Calculated properties

rev-vdW-DF2 gives HfZrSiTa in Pm a D(E) averaged from about 0.2 eV below to about 0.2 eV above EF of 0.900 states/eV per atom.